Calculated properties

With r²SCAN, we obtain for CaHfPt2Al (I-4m2, no. 119) a phonon-limited basal-plane resistivity at 300 K of 36.57 μΩ-cm, a phonon resistivity ρph parallel to c at T = 300 K of 46.08 μΩ-cm, a total EPC strength λ of 0.504 and an electron mean free path at 300 K of 3.959 nm. Calculations on PdCu5 (P-62m, no. 189) with r²SCAN yield a phonon-limited basal-plane resistivity at 300 K of 2.635 μΩ-cm, a phonon resistivity ρph parallel to c at T = 300 K of 3.352 μΩ-cm, a total EPC strength λ of 0.147 and an electron mean free path at 300 K of 29.81 nm. With r²SCAN, we obtain for KSrNb2O6 (P4/mmm) a phonon-limited basal-plane resistivity at 300 K of 14.39 μΩ-cm, a phonon resistivity ρph parallel to c at T = 300 K of 13.24 μΩ-cm, a total EPC strength λ of 0.194 and an electron mean free path at 300 K of 15.83 nm. Calculations on LaGa2Al2 (I4/mmm, no. 139) with r²SCAN yield a phonon-limited basal-plane resistivity at 300 K of 24.55 μΩ-cm, a phonon resistivity ρph parallel to c at T = 300 K of 15.90 μΩ-cm, a total EPC strength λ of 0.501 and an electron mean free path at 300 K of 6.711 nm. With r²SCAN, we obtain for Mg7In (P-6m2, no. 187) a phonon-limited basal-plane resistivity at 300 K of 8.535 μΩ-cm, a phonon resistivity ρph parallel to c at T = 300 K of 8.484 μΩ-cm, a total EPC strength λ of 0.312 and an electron mean free path at 300 K of 15.04 nm. With GGA-PBEsol, we obtain for φ-AgIn2 (I4/mcm, no. 140) a phonon-limited basal-plane resistivity at 300 K of 9.690 μΩ-cm, a phonon resistivity ρph parallel to c at T = 300 K of 11.38 μΩ-cm, a total EPC strength λ of 0.611 and an electron mean free path at 300 K of 9.989 nm. Calculations on Y4Al2O (I4/mmm, no. 139) (constrained to the Y4In2O lattice) with GGA-PBEsol (remark: doubtful) yield a phonon-limited basal-plane resistivity at 300 K of 128.0 μΩ-cm, a phonon resistivity ρph parallel to c at T = 300 K of 107.0 μΩ-cm, a total EPC strength λ of 0.454 and an electron mean free path at 300 K of 3.754 nm. Calculations on TiB (I41/amd, no. 141) with r²SCAN yield a phonon-limited basal-plane resistivity at 300 K of 16.15 μΩ-cm, a phonon resistivity ρph parallel to c at T = 300 K of 42.28 μΩ-cm, a total EPC strength λ of 0.268 and an electron mean free path at 300 K of 6.819 nm. As measured, TiB (Pnma) has a resistivity of 40 μΩ cm (293 K). Calculations on Ru2GaP (P4/mmm, no. 123) (constrained to the Ru2AlP lattice) with GGA-PBEsol yield a phonon-limited basal-plane resistivity at 300 K of 4.989 μΩ-cm, a phonon resistivity ρph parallel to c at T = 300 K of 7.593 μΩ-cm, a total EPC strength λ of 0.216 and an electron mean free path at 300 K of 23.84 nm. Calculations on Ta3AsP2 (P-6m2) with GGA-PBEsol (remark: doubtful) yield a phonon-limited basal-plane resistivity at 300 K of 27.64 μΩ-cm, a phonon resistivity ρph parallel to c at T = 300 K of 13.68 μΩ-cm, a total EPC strength λ of 0.073 and an electron mean free path at 300 K of 26.79 nm. With r²SCAN, we obtain for ZrTiAu (I4mm, no. 107) a phonon-limited basal-plane resistivity at 300 K of 25.28 μΩ-cm, a phonon resistivity ρph parallel to c at T = 300 K of 31.53 μΩ-cm, a total EPC strength λ of 0.238 and an electron mean free path at 300 K of 8.266 nm. With GGA-PBEsol, we obtain for CaPt2B2C (I4/mmm) (on the lattice of SrPt2B2C) a phonon-limited basal-plane resistivity at 300 K of 20.54 μΩ-cm, a phonon resistivity ρph parallel to c at T = 300 K of 19.33 μΩ-cm, a total EPC strength λ of 0.253 and an electron mean free path at 300 K of 16.43 nm. With r²SCAN, we obtain for Ti2PtPdGa2 (P-6m2, no. 187) a phonon-limited basal-plane resistivity at 300 K of 45.55 μΩ-cm, a phonon resistivity ρph parallel to c at T = 300 K of 15.16 μΩ-cm, a total EPC strength λ of 0.552 and an electron mean free path at 300 K of 3.938 nm. With r²SCAN, we obtain for LaScSbTe (R3m) (on the lattice of LaYSbTe) a phonon-limited basal-plane resistivity at 300 K of 32.05 μΩ-cm, a phonon resistivity ρph parallel to c at T = 300 K of 32.58 μΩ-cm, a total EPC strength λ of 0.278 and an electron mean free path at 300 K of 6.889 nm. With GGA-PBEsol, we obtain for TiPtPd2 (P4/mmm, no. 123) (constrained to the HfPtPd2 lattice) a phonon-limited basal-plane resistivity at 300 K of 15.23 μΩ-cm, a phonon resistivity ρph parallel to c at T = 300 K of 14.96 μΩ-cm, a total EPC strength λ of 0.079 and an electron mean free path at 300 K of 39.74 nm. With GGA-PBEsol, we obtain for CaSc2Pt3 (P4/mmm) a phonon-limited basal-plane resistivity at 300 K of 9.126 μΩ-cm, a phonon resistivity ρph parallel to c at T = 300 K of 9.440 μΩ-cm, a total EPC strength λ of 0.287 and an electron mean free path at 300 K of 11.37 nm. With r²SCAN, we obtain for SrCd2Al3 (P6/mmm, no. 191) a phonon-limited basal-plane resistivity at 300 K of 18.29 μΩ-cm, a phonon resistivity ρph parallel to c at T = 300 K of 14.92 μΩ-cm, a total EPC strength λ of 0.632 and an electron mean free path at 300 K of 7.556 nm. With r²SCAN, we obtain for LaAgNiZn (R3m, no. 160) (constrained to the LaRhNiZn lattice) a phonon-limited basal-plane resistivity at 300 K of 19.10 μΩ-cm, a phonon resistivity ρph parallel to c at T = 300 K of 50.53 μΩ-cm, a total EPC strength λ of 0.442 and an electron mean free path at 300 K of 5.853 nm. With GGA-PBEsol, we obtain for TaZrC2 (R3m, no. 160) a phonon-limited basal-plane resistivity at 300 K of 44.40 μΩ-cm, a phonon resistivity ρph parallel to c at T = 300 K of 91.48 μΩ-cm, a total EPC strength λ of 0.796 and an electron mean free path at 300 K of 2.500 nm. Calculations on Ti5W4 (P-3m1) with r²SCAN yield a phonon-limited basal-plane resistivity at 300 K of 65.01 μΩ-cm, a phonon resistivity ρph parallel to c at T = 300 K of 55.31 μΩ-cm, a total EPC strength λ of 1.075 and an electron mean free path at 300 K of 1.975 nm. With r²SCAN, we obtain for Sc3GaN (P63/mmc, no. 194) (remark: doubtful) a phonon-limited basal-plane resistivity at 300 K of 112.6 μΩ-cm, a phonon resistivity ρph parallel to c at T = 300 K of 63.12 μΩ-cm, a total EPC strength λ of 0.326 and an electron mean free path at 300 K of 2.915 nm. With r²SCAN, we obtain for ZrNiGe (P4/nmm) a phonon-limited basal-plane resistivity at 300 K of 32.14 μΩ-cm, a phonon resistivity ρph parallel to c at T = 300 K of 65.99 μΩ-cm, a total EPC strength λ of 0.233 and an electron mean free path at 300 K of 6.435 nm. Calculations on Ca2PtAu (P4/mmm, no. 123) with r²SCAN yield a phonon-limited basal-plane resistivity at 300 K of 11.33 μΩ-cm, a phonon resistivity ρph parallel to c at T = 300 K of 12.10 μΩ-cm, a total EPC strength λ of 0.303 and an electron mean free path at 300 K of 12.27 nm. With GGA-PBEsol, we obtain for Cu3Zn (I4/mmm) a phonon-limited basal-plane resistivity at 300 K of 2.740 μΩ-cm, a phonon resistivity ρph parallel to c at T = 300 K of 2.629 μΩ-cm, a total EPC strength λ of 0.191 and an electron mean free path at 300 K of 25.78 nm.